When Co₂GaGe₂ (011̄1) (P3̄m1) (spin polarization neglected) is calculated with DFT (r2SCAN), the WF is 4.62 eV.
We ran DFT (r2SCAN) on the (011) surface of B19 WIr (Pmma) and found that its surface energy is 3.09 J/m².